DFT results

With GGA-PBEsol, we obtain for HfSnO4 (Pmma) (remark: without LO-TO splitting) a highest phonon wavenumber at q = 0 (without LO–TO splitting) of 946 cm^-1.

Calculations on orthorhombic CoFePt2Ni4 (Pmmm) with PET-OMat-S (machine-learned potential) (remark: without LO-TO splitting) yield a highest phonon wavenumber at q = 0 (without LO–TO splitting) of 245 cm^-1.

Calculations on LaIrSi3 (I4mm) (-1.5% biaxial strain in the (110) plane) with GGA-PBEsol (remark: without LO-TO splitting) yield a highest phonon wavenumber at q = 0 (without LO–TO splitting) of 400 cm^-1.

With PET-OMat-S (machine-learned potential), we obtain for monoclinic Al3PAsSb (Cm) (remark: without LO-TO splitting) a highest phonon wavenumber at q = 0 (without LO–TO splitting) of 404 cm^-1.